First-principles data

Calculations on Mo2GeAs (#187) with r2SCAN yield a formation energy from the elements of -0.18 eV atom⁻¹.

With r2SCAN, we obtain for HfMo3O8 (P3m1) a formation energy from the elements of -2.50 eV atom⁻¹.

Calculations on RuSb4 (#14) with r²SCAN+rVV10 yield a formation energy from the elements of 0.01 eV atom⁻¹.

With r2SCAN, we obtain for BaLa2ZnTeS4 (#140) a formation energy from the elements of -2.00 eV atom⁻¹.

Calculations on YTaRu2Os2Sn2 (#115) with r2SCAN yield a formation energy from the elements of -0.29 eV atom⁻¹.

With r2SCAN, we obtain for AlCr(BO3)2 (#12) a formation energy from the elements of -2.69 eV atom⁻¹.

With r²SCAN+U, we obtain for K2Co2(SO4)3 (P21) a formation energy from the elements of -1.77 eV atom⁻¹.

Calculations on Li2Sr5Ca10Si4S18 (R-3m) with r²SCAN+rVV10 yield a formation energy from the elements of -2.06 eV atom⁻¹.

Calculations on TlLaSe2 (#166) with r²SCAN+rVV10 yield a formation energy from the elements of -1.65 eV atom⁻¹.

With r2SCAN, we obtain for Cu3BS4 (#215) a formation energy from the elements of -0.40 eV atom⁻¹.

As measured, ZrZn2 (Fd-3m) has a formation enthalpy of -148 kJ/mol (298 K). With r2SCAN, we obtain for ZrZn2 (#194) a formation energy from the elements of -0.37 eV atom⁻¹.

With r²SCAN+rVV10, we obtain for CsLaTe2 (#166) a formation energy from the elements of -1.76 eV atom⁻¹.

With HSE06+D3, we obtain for 2H-CrS2 (P63/mmc) a formation energy from the elements of -0.56 eV atom⁻¹.

Calculations on ZnBe2Se3 (#44) with r2SCAN yield a formation energy from the elements of -0.90 eV atom⁻¹.

With r2SCAN, we obtain for Na4AgAu (#97) a formation energy from the elements of -0.15 eV atom⁻¹.

With PBEsol, we obtain for Nb9AuIn (#160) a formation energy from the elements of 0.03 eV atom⁻¹.

With r2SCAN, we obtain for SrLaRh2O6 (Pmn21) a formation energy from the elements of -2.12 eV atom⁻¹.

Calculations on Cs4NiPdSbP3 (#38) with r2SCAN yield a formation energy from the elements of -0.61 eV atom⁻¹.

With r2SCAN, we obtain for Tm3S2 (P-3m1) a formation energy from the elements of -1.74 eV atom⁻¹.

Calculations on Ag2CdGeTe4 (#82) with r²SCAN+rVV10 yield a formation energy from the elements of -0.17 eV atom⁻¹.

As measured, InN (P63mc) has a formation enthalpy of -4.8 kcal/mol (298 K). Calculations on B1 indium(III) nitride with r2SCAN yield a formation energy from the elements of 0.07 eV atom⁻¹.

With r2SCAN, we obtain for HgPdPt2S4 (#131) a formation energy from the elements of -0.37 eV atom⁻¹.

With r2SCAN, we obtain for LaYZnGaGeAsO2 (#160) a formation energy from the elements of -1.89 eV atom⁻¹.

With HSE06, we obtain for Cs2Li2HfO4 (#64) a formation energy from the elements of -2.27 eV atom⁻¹.

With r²SCAN+U, we obtain for Cs3Mg3TaW3O16 (#161) a formation energy from the elements of -2.57 eV atom⁻¹.

With r2SCAN, we obtain for Ni3InGa2 (P-3m1) a formation energy from the elements of -0.26 eV atom⁻¹.

Calculations on MnCoSn (#63) with r2SCAN yield a formation energy from the elements of -0.02 eV atom⁻¹.

With r²SCAN+rVV10, we obtain for CsTlGe2Te4 (#14) a formation energy from the elements of -0.40 eV atom⁻¹.

Calculations on YSiF (#129) with r2SCAN yield a formation energy from the elements of -2.10 eV atom⁻¹.

With r²SCAN+U, we obtain for Lu3BiTi4O14 (#166) a formation energy from the elements of -3.32 eV atom⁻¹.

With r²SCAN+rVV10, we obtain for CsW(O2)F5 (#8) a formation energy from the elements of -2.57 eV atom⁻¹.

With r2SCAN, we obtain for Hf2TiSnB4 (#187) a formation energy from the elements of -0.89 eV atom⁻¹.